DFT results

| Crystal | Case | Functional | Remark | Result |
|---|---|---|---|---|
| amorphous In-Ga-Zn oxide (In:Ga:Zn = 3:1:1) | In atom (bonded to 4 O; 3.89 Å from the defect) at interstitial H (charge -1; as a hydroxyl; nearest metals Zn at 2.4 Å, In at 2.6 Å, Ga at 2.6 Å, In at 2.7 Å and In at 2.9 Å) | HSE06 on r2SCAN geometries | such values missed their lab check, which had only other elements; a learned potential made the glass; metals trap two of the electrons, and in HSE06 such forms are almost never as stable as charge +1; includes a lasting rearrangement of the glass | ¹¹⁵In quadrupole coupling C_Q (eQV_zz/h) 232 MHz |
| amorphous ternary oxide containing indium and zinc in a mole ratio of 1 to 1 | In atom (bonded to 6 O at 2.08 to 2.47 Å), defect-free, quenched sample 5 | r2SCAN | such values missed their lab check, which had only other elements; a learned potential made the glass | ¹¹⁵In quadrupole coupling C_Q (eQV_zz/h) 232 MHz; EFG tensor asymmetry 0.84 |
| amorphous ternary oxide containing indium and gallium in a mole ratio of 1 to 2 | In atom (bonded to 6 O; to 5 O without the defect; 3.14 Å from the defect) at an O vacancy (charge +2; the missing O was bonded to 2 In and 1 Ga; nearest metals In at 2.1 Å, Ga at 2.2 Å, In at 2.5 Å, In at 2.9 Å and In at 3.1 Å) | LAK on r2SCAN geometries | such values missed their lab check, which had only other elements; a learned potential made the glass; includes a lasting rearrangement of the glass | ¹¹⁵In quadrupole coupling C_Q (eQV_zz/h) 162 MHz |
| amorphous ternary oxide containing indium and gallium in a mole ratio of 2 to 1 | In atom (bonded to 6 O at 2.06 to 2.53 Å), defect-free, quenched sample 3 | r2SCAN | such values missed their lab check, which had only other elements; a learned potential made the glass; the sign means little, as η is near 1 | ¹¹⁵In quadrupole coupling C_Q (eQV_zz/h) -176 MHz; EFG tensor asymmetry 0.98 |
| amorphous ternary oxide containing indium and zinc in a mole ratio of 5 to 1 | In atom (bonded to 6 O; 3.67 Å from the defect) at interstitial H (charge -1; as a hydroxyl; nearest metals Zn at 2.2 Å, In at 2.3 Å, In at 2.6 Å, In at 2.8 Å and In at 3.4 Å) | r2SCAN | such values missed their lab check, which had only other elements; a learned potential made the glass; it may ionize in a larger cell; metals trap two of the electrons, and in HSE06 such forms are almost never as stable as charge +1 | ¹¹⁵In quadrupole coupling C_Q (eQV_zz/h) 152 MHz; EFG tensor asymmetry 0.11 |
| amorphous ternary oxide containing indium and zinc in a mole ratio of 2 to 1 | In atom (bonded to 5 O at 2.05 to 2.28 Å), defect-free, quenched sample 5 | r2SCAN | such values missed their lab check, which had only other elements; a learned potential made the glass | ¹¹⁵In quadrupole coupling C_Q (eQV_zz/h) -253 MHz; EFG tensor asymmetry 0.14 |
| In-Ga-Zn oxide (amorphous, 3:2:1 metal atomic ratio) | In atom (bonded to 6 O; 3.97 Å from the defect) at an O vacancy holding one H (charge +1; as H on metal; the missing O was bonded to 2 In, 1 Ga and 1 Zn; nearest metals In at 2.0 Å, In at 2.1 Å, Ga at 2.7 Å, Zn at 2.9 Å and Zn at 3.0 Å) | HSE06 on r2SCAN geometries | such values missed their lab check, which had only other elements; a learned potential made the glass | ¹¹⁵In quadrupole coupling C_Q (eQV_zz/h) -190 MHz |
| In-Ga-Zn oxide (amorphous, 1:4:1 metal atomic ratio) | In atom (bonded to 5 O; 3.79 Å from the defect) at interstitial H (charge +1; as a hydroxyl; nearest metals Ga at 2.3 Å, Ga at 2.4 Å, Ga at 2.7 Å, Ga at 3.0 Å and Ga at 3.0 Å) | HSE06 on r2SCAN geometries | such values missed their lab check, which had only other elements; a learned potential made the glass | ¹¹⁵In quadrupole coupling C_Q (eQV_zz/h) 126 MHz |
| In-Ga-Zn oxide (amorphous, 2:1:1 metal atomic ratio) | In atom (bonded to 5 O; to 6 O without the defect; 2.52 Å from the defect) at an O vacancy (charge +2; the missing O was bonded to 3 In and 1 Ga; nearest metals In at 2.2 Å, In at 2.3 Å, Ga at 2.4 Å, In at 2.5 Å and In at 3.3 Å) | LAK on r2SCAN geometries | such values missed their lab check, which had only other elements; a learned potential made the glass | ¹¹⁵In quadrupole coupling C_Q (eQV_zz/h) -141 MHz |
| amorphous ternary oxide containing indium and gallium in a mole ratio of 1 to 1 | In atom (bonded to 6 O at 2.07 to 2.45 Å), defect-free, quenched sample 7 | r2SCAN | such values missed their lab check, which had only other elements; a learned potential made the glass | ¹¹⁵In quadrupole coupling C_Q (eQV_zz/h) 209 MHz; EFG tensor asymmetry 0.64 |
| In-Ga-Zn oxide (amorphous, 2:3:1 metal atomic ratio) | In atom (bonded to 5 O and 1 H; to 6 O without the defect; 2.44 Å from the defect) at interstitial H (charge -1; as H on metal; nearest metals Zn at 1.7 Å, Zn at 2.0 Å, In at 2.4 Å, In at 2.8 Å and Ga at 3.6 Å) | r2SCAN | such values missed their lab check, which had only other elements; a learned potential made the glass; usually not the lowest form at this charge; includes a lasting rearrangement of the glass | ¹¹⁵In quadrupole coupling C_Q (eQV_zz/h) 192 MHz; EFG tensor asymmetry 0.47 |
| amorphous ternary oxide containing indium and zinc in a mole ratio of 1 to 3 | In atom (bonded to 4 O; 3.70 Å from the defect) at an O vacancy (charge +2; the missing O was bonded to 4 Zn; nearest metals Zn at 1.9 Å, Zn at 2.1 Å, Zn at 2.4 Å, Zn at 2.9 Å and Zn at 2.9 Å) | LAK on r2SCAN geometries | such values missed their lab check, which had only other elements; a learned potential made the glass | ¹¹⁵In quadrupole coupling C_Q (eQV_zz/h) -235 MHz |
| In-Ga-Zn oxide (amorphous, 5:1:6 metal atomic ratio) | In atom (bonded to 5 O at 2.11 to 2.19 Å), defect-free, quenched sample 5 | HSE06 on r2SCAN geometries | such values missed their lab check, which had only other elements; a learned potential made the glass | ¹¹⁵In quadrupole coupling C_Q (eQV_zz/h) 194 MHz |
| In-Ga-Zn oxide (amorphous, 4:1:1 metal atomic ratio) | In atom (bonded to 5 O at 2.06 to 2.28 Å), defect-free, quenched sample 7 | r2SCAN | such values missed their lab check, which had only other elements; a learned potential made the glass | ¹¹⁵In quadrupole coupling C_Q (eQV_zz/h) -80 MHz; EFG tensor asymmetry 0.52 |
| amorphous ternary oxide containing indium and gallium in a mole ratio of 3 to 1 | In atom (neighbours O at 2.01, 2.12, 2.16 and 2.23 Å; H at 1.84 Å; nearest metal In at 3.29 Å; 1.84 Å from the defect) at an O vacancy holding two H (charge 0; as two H on metals; the missing O was bonded to 4 In; nearest metals In at 2.2 Å, In at 2.2 Å, In at 2.2 Å, In at 2.4 Å and In at 3.7 Å) | LAK on r2SCAN geometries | such values missed their lab check, which had only other elements; a learned potential made the glass | ¹¹⁵In quadrupole coupling C_Q (eQV_zz/h) -186 MHz; EFG tensor asymmetry 0.64 |
| amorphous In-Ga-Zn oxide (In:Ga:Zn = 5:1:3) | In atom (bonded to 5 O at 2.14 to 2.16 Å), defect-free, quenched sample 5 | r2SCAN | such values missed their lab check, which had only other elements; a learned potential made the glass | ¹¹⁵In quadrupole coupling C_Q (eQV_zz/h) 256 MHz; EFG tensor asymmetry 0.12 |
| amorphous In-Zn oxide (In:Zn = 1:2) | In atom (bonded to 6 O; 3.71 Å from the defect) at an O vacancy with two H 4.1 and 4.2 Å away (charge 0; as two H on metals; the missing O was bonded to 4 In; the metals nearest to the vacant site are In at 2.3 Å, In at 2.6 Å, In at 2.6 Å, In at 2.8 Å and Zn at 3.0 Å) | HSE06 on r2SCAN geometries | such values missed their lab check, which had only other elements; a learned potential made the glass | ¹¹⁵In quadrupole coupling C_Q (eQV_zz/h) 103 MHz |
| amorphous ternary oxide containing indium and gallium in a mole ratio of 1 to 5 | In atom (bonded to 5 O at 2.04 to 2.19 Å), defect-free, quenched sample 5 | r2SCAN | such values missed their lab check, which had only other elements; a learned potential made the glass | ¹¹⁵In quadrupole coupling C_Q (eQV_zz/h) -170 MHz; EFG tensor asymmetry 0.67 |
| In-Ga-Zn oxide (amorphous, 2:1:3 metal atomic ratio) | In atom (bonded to 5 O at 2.08 to 2.19 Å), defect-free, quenched sample 5 | HSE06 on r2SCAN geometries | such values missed their lab check, which had only other elements; a learned potential made the glass | ¹¹⁵In quadrupole coupling C_Q (eQV_zz/h) 173 MHz |
| amorphous In2O3 | In atom (bonded to 5 O at 2.04 to 2.22 Å), defect-free, quenched sample 7 | HSE06 on r2SCAN geometries | such values missed their lab check, which had only other elements; a learned potential made the glass | ¹¹⁵In quadrupole coupling C_Q (eQV_zz/h) -178 MHz |
| In-Ga-Zn oxide (amorphous, 10:1:1 metal atomic ratio) | In atom (with a share of the trapped electrons; neighbours O at 2.20, 2.29, 2.30, 2.37 and 2.38 Å; nearest metal Ga at 2.80 Å; 2.0 Å from the defect) at an O vacancy with one H 3.3 Å away (charge -1; as H on metal; the missing O was bonded to 2 Ga and 1 Zn; the metals nearest to the vacant site are Ga at 1.6 Å, In at 2.0 Å, Ga at 2.2 Å, Zn at 3.3 Å and In at 3.7 Å) | LAK on r2SCAN geometries | such values missed their lab check, which had only other elements; a learned potential made the glass; it may ionize in a larger cell; metals trap two of the electrons, and in HSE06 such forms are almost never as stable as charge +1; includes a lasting rearrangement of the glass | ¹¹⁵In quadrupole coupling C_Q (eQV_zz/h) -153 MHz; EFG tensor asymmetry 0.68 |
| amorphous InGaZnO4 of low density (4.75 g/cm³) | In atom (bonded to 5 O; to 4 O without the defect; 2.73 Å from the defect) at interstitial H (charge +1; as a hydroxyl; nearest metals Ga at 2.4 Å, Zn at 2.6 Å, In at 2.7 Å, Ga at 3.2 Å and Zn at 3.3 Å) | r2SCAN | such values missed their lab check, which had only other elements; a learned potential made the glass; includes a lasting rearrangement of the glass | ¹¹⁵In quadrupole coupling C_Q (eQV_zz/h) -312 MHz; EFG tensor asymmetry 0.62 |
| In-Ga-Zn oxide (amorphous, 1:1:4 metal atomic ratio) | In atom (with a share of the trapped electrons; neighbours O at 2.04, 2.10 and 2.30 Å; nearest metal Zn at 2.73 Å; 1.82 Å from the defect) at an O vacancy holding one H (charge -1; as H on metal; the missing O was bonded to 1 In and 2 Zn; nearest metals Zn at 1.6 Å, Zn at 1.8 Å, In at 1.8 Å, In at 2.8 Å and Zn at 2.8 Å) | HSE06 on r2SCAN geometries | such values missed their lab check, which had only other elements; a learned potential made the glass; metals trap two of the electrons, and in HSE06 such forms are almost never as stable as charge +1 | ¹¹⁵In quadrupole coupling C_Q (eQV_zz/h) 333 MHz; EFG tensor asymmetry 0.81 |
| In-Ga-Zn oxide (amorphous, 1:1:2 metal atomic ratio) | In atom (bonded to 5 O and 1 H; to 6 O without the defect; 2.40 Å from the defect) at an O vacancy holding one H (charge +1; as H on metal; the missing O was bonded to 2 In and 2 Zn; nearest metals Zn at 1.7 Å, In at 2.2 Å, In at 2.5 Å, Zn at 2.7 Å and Ga at 3.2 Å) | HSE06 on r2SCAN geometries | such values missed their lab check, which had only other elements; a learned potential made the glass | ¹¹⁵In quadrupole coupling C_Q (eQV_zz/h) 169 MHz |